Computed values

amorphous In-Ga-Zn oxide (In:Ga:Zn = 1:1:4), O atom (of a hydroxyl; neighbours Ga at 1.92 Å (which has 4 O), Zn at 2.11 Å (5 O), Zn at 2.19 Å (4 O); H at 0.987 Å; 0.99 Å from the defect) at interstitial H (charge -1; as a hydroxyl; nearest metals Ga at 2.5 Å, Zn at 2.6 Å, Zn at 2.6 Å, Zn at 2.9 Å and Ga at 2.9 Å) by LAK on r2SCAN geometries (remark: such values missed their lab check; a learned potential made the glass; it may ionize in a larger cell; metals trap two of the electrons, and in HSE06 such forms are almost never as stable as charge +1) => ¹⁷O quadrupolar coupling constant C_Q -5.28 MHz, electric field gradient asymmetry parameter 0.66
gas-phase dissociative electron attachment e⁻ + TaO(OH)(OtBu)2 → TaO(OtBu)2 + OH⁻ by r2SCAN-D4//ωB97X-D3(BJ) (remark: not checked against measurements) => thermochemical reaction threshold ΔE(0 K) 3.82 eV